DFT results

formula, space group, system, method, remark, result, measured
Nb3Co3GeSi2, P-6, -, PET-OMat-S (machine-learned potential), -, B_0 194 GPa, -
Cu2HgZrS2Te2, C2, -, HSE06, -, minimum first-shell distance around S 2.330 Å; maximum distance from S to its first-shell neighbors 2.646 Å, -
NbWAl2Rh2, Imm2, -, SevenNet-l3i5 (machine-learned potential), -, formation energy from the elements -0.5 eV atom⁻¹, -
Ta5W3, R32, -, r2SCAN, -, D(E) averaged from about 0.2 eV below to about 0.2 eV above E_F 0.992 states/eV per atom, -
W2MoS4Te2, Cm, "+2% uniaxial deformation along [010], cell otherwise fixed", r²SCAN+rVV10, -, calculated E_g^dir 1.376 eV, -
WAl2, P6_422, -, LAK, -, V/N 15 Å³ per atom, -
BaScRhO6, P-31c, (0001) in-plane biaxial strain of -1%, PET-OMat-S (machine-learned potential), -, strain energy 1.569 meV atom⁻¹; average in-plane stress (σ_xx + σ_yy)/2 (tensile > 0) -1.574 GPa, -
TiNbAl6, Cmme, -, MACE-MPA-0 (machine-learned potential), -, V/N 16 Å³ per atom, -
BaLaFeRuO6, P-421m, -, HSE06, -, calculated band-gap energy 0.0 eV, -
Ti2W3Ni, C2, -, EAM (force field), doubtful: the cell is unstable against strain in DFT, B_0 167 GPa, -
SrAg2Se2, C2/c, -, HSE06, -, formation energy from the elements -1.0 eV atom⁻¹, -
Au5Ag4Bi, P3m1, -, PET-OMAD-S (machine-learned potential), without LO-TO splitting, maximum zone-center phonon frequency (no LO-TO splitting) 168 cm^-1, -
TiRu2MoN4, P-3m1, fixed CrRu2MoN4 cell, r2SCAN, -, average nearest-neighbour interatomic distance 2.101 Å; mean distance between the titanium site and the 6 closest atoms 2.038 Å, -
Bi2Se3, P-3m1, -, r²SCAN+D3(BJ), -, formation energy from the elements -0.4 eV atom⁻¹, "Bi2Se3 (R-3m): formation enthalpy = -33.5 kcal/mol, or -0.291 eV/atom (298 K, high-temperature calorimetry)"
TaGe2, I4/mmm, -, PET-OMat-S (machine-learned potential), -, Debye characteristic temperature from elastic data 374.0 K, -
Cs2TeCl2Br4, I4/mmm, -, LDA, -, calculated E_g^dir 2.438 eV, -
Ba2CdZnO2S2, P3m1, -, r²SCAN+rVV10, -, B_0 62 GPa, -
Sc2NiAl3, R-3m, -, PBEsol, without LO-TO splitting, maximum zone-center phonon frequency (no LO-TO splitting) 453 cm^-1, -
Fe4Al3Ge, P4/mmm, -, PBEsol+SOC, -, D(E) averaged from about 0.2 eV below to about 0.2 eV above E_F 0.969 states/eV per atom; largest atomic spin magnetic moment 0.690 μ_B; magnitude of the largest atomic orbital magnetic moment 0.037 μ_B, -
HfSn2S2Se4, P3m1, -, B3LYP, -, calculated band-gap energy 1.6 eV, -
Ti4Mo3, C2/m, -, EAM (force field), -, V/N 17 Å³ per atom, -
MgHCl, P6_3/mmc, (11-20) in-plane biaxial strain of +2.25%, GLLB-SC, -, calculated E_g^dir 6.506 eV, -
In3NAs2, P3m1, -, PET-OMat-S (machine-learned potential), -, V/N 25 Å³ per atom, -
Sr3Al3Si2SbO14, P321, "under biaxial strain of +1.5% in the (0001) plane, other dimensions fixed", RS-DDH, -, calculated band-gap energy 7.3 eV, -
Hf5C4N, Immm, -, PBEsol, without LO-TO splitting, maximum zone-center phonon frequency (no LO-TO splitting) 646 cm^-1, -
WSn2S6, R-3, -, r²SCAN+rVV10, -, V/N 22 Å³ per atom, -
TaVIr10, Imm2, "under biaxial strain of +3.6% in the (001) plane, other dimensions fixed", r2SCAN, -, average nearest-neighbour interatomic distance 2.748 Å; minimum first-shell distance around Ta 2.786 Å; maximum distance from Ta to its first-shell neighbors 2.900 Å, -
BaLuCuCoO5, P4mm, -, r2SCAN, -, D(E) averaged from about 0.2 eV below to about 0.2 eV above E_F 0.244 states/eV per atom; spin polarization ratio near the Fermi energy -34.61 %; largest atomic spin magnetic moment 2.888 μ_B, -
Ne, P63/mmc, at 8 GPa, HSE06+D3, -, V/N 12 Å³ per atom, -
RuSi, P63/mmc, -, LDA, -, D(E) averaged from about 0.2 eV below to about 0.2 eV above E_F 0.552 states/eV per atom, -
Lu4ZrAg5, P4/mmm, shear strain of +1.8% between the [001] and [110] directions, r2SCAN, -, average nearest-neighbour interatomic distance 3.010 Å; minimum first-shell distance around Zr 2.972 Å; maximum distance from Zr to its first-shell neighbors 3.032 Å, -
ReTe2Cl12, P-1, -2.4% uniaxial strain along [001], r²SCAN+rVV10, -, maximum distance from Re to its first-shell neighbors 2.358 Å; average strain perpendicular to the loading direction 0.575 %, -